Simulation summary

P on Ge's site next to a vacancy of Si in zinc-blende SiGe (space group F-43m) (an ordered alloy, net spin 0 μB at charge +1 and 1 μB at charge 0) was studied in r2SCAN meta-GGA (remark: the carrier changes its orbital on the way; one charge would lose its carrier to a band; such barriers missed their lab check, and real ones can be far lower), where its Marcus capture barrier (electron capture at charge +1) equals 1.91 eV, its classical capture barrier from the configuration-coordinate curves (hole capture at charge 0) equals 0.03 eV and its Marcus capture barrier (hole capture at charge 0) equals 0.03 eV. Within PBEsol on HSE06 geometries, Nb on Hf's site next to interstitial H in monoclinic HfO2 (space group P21/c) (charge -1, spin 1/2, about C1 symmetry, nucleus: O with 2 Hf at 2.01 to 2.09 Å, 1 Nb at 2.10 Å and 1 H at 2.13 Å, 2.1 Å from the atom with the most spin) is found to have an isotropic ¹⁷O hyperfine coupling a of 2.50 MHz, an axial ¹⁷O hyperfine coupling b (A∥ = a + 2b) of -3.86 MHz, a quadrupole coupling eQVzz/h of ¹⁷O of -1.85 MHz and a net spin on the atom (in its Voronoi cell) of 0.037 electrons. Within r²SCAN+rVV10, the etch step I(g) → I (on the site's own Ge), with none of the surface's bonds parted (the first reaction of I• near the Ge-Ge back bond of (*Ge)3GeI) on Ge(111) terminated with one H per outermost Ge atom (1.25 nm² cell) (remark: not checked against measurements; its electronic state is in doubt; the product is barely a minimum; without the halogen atom's spin-orbit coupling) is found to have a reaction energy (from the separated reactants to the product) of -0.15 eV. the short-circuited W(110)/Pca2_1-Hf0.5Zr0.5O2(001)/W(110) heterostructure (8 cation planes thick, ordered alloy, bcc W strained to fit the film, abrupt single-domain model, polarization counted from cubic fluorite, with Ru in place of the metal of the electrode's first plane at its top interface, polarized away from the top interface, planes counted from the interface that the polarization points away from) was studied in r²SCAN+rVV10 (remark: not checked against measurements), where its density of states at the Fermi level in cation plane 7 equals 0.0089 per eV per cation and its density of states at the Fermi level in cation plane 8 equals 0.22 per eV per cation. Within DFT (PBEsol), the band of the symmetric Si-Cl stretch of Cl bonded to Si (mixed with the Si-Si stretch of Si bonded to three Cl and Si; the highest in wavenumber of 3 such; one mode per cell) at the reacting site before the step O-H* + O-Si(SiCl3)Cl2* → (O)2Si(SiCl3)Cl* + HCl (earlier: Si2Cl6 binds at O-H and loses Cl as HCl; SiCl3 = trichlorosilyl) on amorphous InGaZnO4 with 6.9 OH/nm² (1.2 nm² cell) (remark: one small patch, and a learned potential made the glass) is found to have a mean length of the stretching bonds of 2.057 Å. Within harmonic transition-state theory on RPBE//rev-vdW-DF2, the reaction Rh(hfac)(CO)2* + O* → Rh(CO)2* + CF3C(O)2CHC(CF3)O* on Rh(111) precovered with 7.6 O per nm² (1.57 nm² cell, hfac: hexafluoroacetylacetonate) (remark: the layer rearranges into a higher form than its reference, and a lower one may exist; the layer has a lower arrangement that the search missed; the search may have missed a lower arrangement of the layer; the barrier may be too low, as DFT didn't follow the whole path; DFT didn't follow the whole path; may be too fast, as any rise to the separated fragments isn't counted) is found to have a log10 of the forward rate constant in s⁻¹ (200 °C, per site at unit coverages) of -18.9, a log10 of the forward rate constant in s⁻¹ (300 °C, per site at unit coverages) of -13.5 and a log10 of the forward rate constant in s⁻¹ (400 °C, per site at unit coverages) of -9.8. A Ga atom (bonded to 5 O; 3.61 Å from the defect) at an O vacancy (charge 0; the missing O was bonded to 3 Ga; nearest metals Ga at 1.5 Å, Ga at 1.6 Å, Ga at 2.6 Å, In at 3.1 Å and Ga at 3.4 Å) in amorphous In-Ga oxide (In:Ga = 1:2) was studied in r2SCAN meta-GGA (remark: such values missed their lab check; a learned potential made the glass), where its quadrupole coupling C_Q of ⁷¹Ga equals -16.9 MHz and its field-gradient asymmetry η equals 0.14. Within one-shot HSE06 on r²SCAN+rVV10 orbitals and geometries, a free-standing (111) film of 6 cation layers cut from monoclinic (P21/c) Hf0.5Zr0.5O2 (Hf and Zr in alternate planes, bare, doped with 1 Ti for Hf per 49 Å² cell, dopants in the outermost cation layer) (remark: not checked against measurements; the k-mesh can miss a band edge) is found to have an ionisation energy (face near the dopants) of 8.16 eV, an ionisation energy (far face) of 7.93 eV, an electron affinity (face near the dopants) of 2.74 eV, an electron affinity (far face) of 2.51 eV and a calculated band gap (counting any surface states) of 5.42 eV. A C atom (in CH3; bonded to 3 H, and to Si of the surface) of reacted InMe3 (split into CH3In (on C and Si), CH3 (on Si) and CH3 (on C)) on 4H-SiC slab with a bare (11-20) face (coverage 0.93 per nm²) was studied in r²SCAN ΔSCF on r²SCAN+rVV10 geometries (remark: not checked against measurements; other products may be lower), where its core-level C 1s binding-energy shift (relative to C bonded to 3 H and In in gaseous InMe3) equals -0.65 eV, its initial-state part of the C 1s shift (relative to C bonded to 3 H and In in gaseous InMe3) equals 0.66 eV and its final-state (screening) part of the C 1s shift (relative to C bonded to 3 H and In in gaseous InMe3) equals -1.31 eV. Within r²SCAN+rVV10//rev-vdW-DF2, the elementary step SiCl4* → SiCl3* + Cl* on the Si-terminated (111) surface of CoSi2 at a preadsorbed Si coverage of 16.1 nm⁻² (1.12 nm² cell) (remark: the same calculation in rev-vdW-DF2 missed its lab check on clean surfaces' barriers; it binds differently on the clean surface) is found to have an energy of the transition state less that on the clean surface, both relative to the gas of -0.12 eV. Within r²SCAN with HSE06 band edges, Mn on Al's site in InAl3P4 (space group P-43m) (an ordered alloy, in the growth that favours it most, with chemical potentials relative to the elements of -1.01 eV for Mn and -1.28 eV for Al) (remark: not checked against measurements) is found to have a formation energy with Fermi level at valence band top (charge +2) of 0.99 eV, a formation energy with Fermi level at valence band top (charge +1) of 0.68 eV, a formation energy with Fermi level at valence band top (charge 0) of 1.13 eV, a formation energy with Fermi level at valence band top (charge -1) of 1.97 eV and a formation energy with Fermi level in mid gap of 0.77 eV. aqueous H2O2 oxidation of the Si-C bond in a Si(OH)2F-CH3 cluster representing low-k SiCOH (3 further explicit waters, etchant at 1 mol/L, an alternative to the lowest path found, multistep oxidation) was studied in DLPNO-CCSD(T)/CBS//B3LYP-D4 plus ωB97M-V/SMD solvation (remark: this method missed its lab check), where its Gibbs energy barrier at 25 °C (largest rise from the reactants or any minimum reached first) equals 160.3 kJ/mol. a bilayer of MoSSe (S-Mo-Se from the bottom) on MoSSe (Se-Mo-S from the bottom) midway between AbA BcB and AbA CaC stacking (under a vertical pressure of 1 GPa, sites lettered from the bottom, anions in capitals) was studied in r²SCAN+rVV10 (remark: not checked against measurements), where its energy (enthalpy) relative to AbA BcB stacking equals 21.82 meV per unit cell and its interlayer spacing between the facing atomic planes equals 3.048 Å. Within DD-RSH-CAM, Pt in an interstitial position in rhombohedral yttrium oxide fluoride (remark: a lower state may be missing; spin-orbit coupling matters here, and is left out; less sure for a partly filled d or f shell; the host's gap may be too wide; this method missed its lab check) is found to have a transition level above valence band (+4/+2) of 2.86 eV, a transition level below conduction band (+4/+2) of 5.67 eV, a transition level above valence band (+2/0) of 4.31 eV and a transition level below conduction band (+2/0) of 4.21 eV. Within DFT (PBEsol), the band of the symmetric N-C stretch of CH3 bonded to N (3 modes per cell) at the reacting site after the step O-H* + HfCp(NMe2)3 → O-Hf(NMe2)3* + CpH on α-cristobalite SiO2(101) surface with 4.9 single silanol groups per nm² (1.6 nm² cell) (remark: the product may have lower forms) is found to have a mean length of the stretching bonds of 1.454 Å. Within HSE06 on r²SCAN+rVV10 geometries, zinc blende Al0.67Sc0.33N with Si on 8.33% of the cation sites and C on 8.33% of the anion sites (stress-free, one quasi-random Al28Sc16Si4C4N44 cell) (remark: this method missed its lab check) is found to have a calculated band gap (counting any defect levels) of 2.68 eV.